First-principles data

- intermetallic Au$_{5}$Zn$_{2}$Al$_{2}$(001) surface [C2/m], 5.2 Å thin film: HSE06 hybrid DFT DOS within ~0.2 eV of E$_{F}$ 0.250 states/eV per atom
- intermetallic Au$_{4}$Cu$_{3}$(100) surface [I4/mmm], 5.8 Å thin film: r2SCAN+SOC (remark: doubtful) DOS within ~0.2 eV of E$_{F}$ 0.247 states/eV per atom
- Y2Sc2Ge2N [I4/mmm], (100) surface, 4.3 Å film: DFT (PBEsol) DOS within ~0.2 eV of E$_{F}$ 1.031 states/eV per atom
- titanium vanadium carbide Ti$_{2}$VC [P6$_{3}$/mmc], (11$\bar{2}$0) face, 5.9 Å thin film: DFT (PBEsol) DOS within ~0.2 eV of E$_{F}$ 1.028 states/eV per atom
- NbMoS$_{3}$Se [Pm], sheet, 4 ML: r2SCAN meta-GGA DOS within ~0.2 eV of E$_{F}$ 0.522 states/eV per atom
- rhodium boride Rh$_{2}$B [Pnma], (010) face, 3.8 Å thin film: WC DOS within ~0.2 eV of E$_{F}$ 1.436 states/eV per atom
- scandium zinc telluride Sc$_{6}$ZnTe$_{2}$ [P$\bar{6}$2m], (10$\bar{1}$0) face, 20.0 Å thin film: r2SCAN+SOC DOS within ~0.2 eV of E$_{F}$ 1.076 states/eV per atom
- intermetallic Sn$_{2}$HgBi$_{2}$(100) surface [P$\bar{1}$], 17.6 Å thin film: SCAN+rVV10 DOS within ~0.2 eV of E$_{F}$ 0.467 states/eV per atom
- intermetallic VAgAl$_{2}$(110) surface [P4/mmm], 9.7 Å thin film: r2SCAN meta-GGA DOS within ~0.2 eV of E$_{F}$ 0.356 states/eV per atom
- intermetallic Y$_{2}$CuGa(110) surface [Fm$\bar{3}$m], 4.9 Å thin film: r2SCAN meta-GGA DOS within ~0.2 eV of E$_{F}$ 0.821 states/eV per atom
- intermetallic YScIrZn, (110) film, ~10 Å thick: DFT (PBEsol) DOS within ~0.2 eV of E$_{F}$ 0.806 states/eV per atom
- strontium palladium silicide SrPd$_{2}$Si$_{2}$ [I4/mmm], (100) face, 10.7 Å thin film: HSE06 hybrid DFT DOS within ~0.2 eV of E$_{F}$ 0.413 states/eV per atom
- hafnium zirconium nitride HfZr$_{4}$N [P$\bar{1}$], (110) face, 7.4 Å thin film: HSE03 DOS within ~0.2 eV of E$_{F}$ 0.796 states/eV per atom
- intermetallic IrRh(110) surface [Pmmn], 11.0 Å thin film: HSE06 hybrid DFT DOS within ~0.2 eV of E$_{F}$ 0.931 states/eV per atom
- intermetallic TiAl$_{2}$(010) surface [Pmmn], 3.7 Å thin film: DFT-LDA DOS within ~0.2 eV of E$_{F}$ 1.182 states/eV per atom
- hafnium vanadium tin sulfide HfV$_{2}$SnS$_{8}$ [Pm], sheet, 2 ML: rVV10 DOS within ~0.2 eV of E$_{F}$ 0.433 states/eV per atom, spin polarization ratio near the Fermi energy 83.35 %, maximum atom-resolved spin moment 1.023 μ_B
- NbPdSi [P-62m]: r2SCAN+rVV10 DOS within ~0.2 eV of E$_{F}$ 0.811 states/eV per atom
- ordered Mg$_{0.5}$Zn$_{0.5}$Zr$_{2}$ [P4/mmm]: DFT (PBEsol) DOS within ~0.2 eV of E$_{F}$ 1.032 states/eV per atom, Hill shear modulus 22.53 GPa, Hill-averaged Young's modulus 61.43 GPa, C$_{11}$ 106.5 GPa, C$_{12}$ 42.50 GPa, C$_{13}$ 72.95 GPa
- intermetallic Ba$_{3}$Au$_{3}$Ag$_{2}$(110) surface [Cmcm], 8.8 Å thin film: DFT-LDA DOS within ~0.2 eV of E$_{F}$ 0.519 states/eV per atom
- Sr$_{2}$FeO$_{3}$Br [P4/nmm], sheet, 2 ML: BEEF-vdW DOS within ~0.2 eV of E$_{F}$ 0.286 states/eV per atom, spin polarization ratio near the Fermi energy -70.86 %, maximum atom-resolved spin moment 3.663 μ_B
- intermetallic MoPd$_{2}$(11$\bar{2}$0) surface [R$\bar{3}$m], 11.0 Å thin film: r2SCAN meta-GGA DOS within ~0.2 eV of E$_{F}$ 0.862 states/eV per atom
- rhodium silicide Rh$_{3}$Si [I4/mcm], (101) face, 8.6 Å thin film: HSE06 hybrid DFT DOS within ~0.2 eV of E$_{F}$ 0.530 states/eV per atom
- NiAl5 [P4/mmm]: HLE17 DOS within ~0.2 eV of E$_{F}$ 0.383 states/eV per atom
- intermetallic CoNiCu$_{4}$(11$\bar{2}$0) surface [P3m1], 5.0 Å thin film: r2SCAN meta-GGA DOS within ~0.2 eV of E$_{F}$ 0.583 states/eV per atom, spin polarization ratio near the Fermi energy -43.21 %, maximum atom-resolved spin moment 2.024 μ_B
- intermetallic Sc$_{3}$NiAu$_{2}$(10$\bar{1}$0) surface [P$\bar{3}$m1], 4.0 Å thin film: DFT (PBEsol) DOS within ~0.2 eV of E$_{F}$ 0.999 states/eV per atom
- rhodium germanide RhGe [Pnma]: r2SCAN meta-GGA DOS within ~0.2 eV of E$_{F}$ 0.454 states/eV per atom
- intermetallic V$_{2}$WMo$_{2}$(0001) surface [R$\bar{3}$m], 17.7 Å thin film: r2SCAN meta-GGA DOS within ~0.2 eV of E$_{F}$ 0.712 states/eV per atom
- intermetallic Co$_{2}$Pt [C2/m]: BLYP DOS within ~0.2 eV of E$_{F}$ 1.137 states/eV per atom, spin polarization ratio near the Fermi energy -62.48 %, maximum atom-resolved spin moment 1.703 μ_B
- La2PdIn2 [C2/m], (010) surface, 8.0 Å film: DFT (PBEsol) DOS within ~0.2 eV of E$_{F}$ 0.875 states/eV per atom
- Sc6Ir5Pt [Cmmm], (010) surface, 19.9 Å film: DFT-LDA DOS within ~0.2 eV of E$_{F}$ 0.556 states/eV per atom
- intermetallic V$_{2}$MoMn(110) surface [F$\bar{4}$3m], 10.4 Å thin film: DFT (PBEsol) DOS within ~0.2 eV of E$_{F}$ 0.997 states/eV per atom
- Pd2Se3 [Pbcn], (010) surface, 13.0 Å film: HSE06 hybrid DFT DOS within ~0.2 eV of E$_{F}$ 0.413 states/eV per atom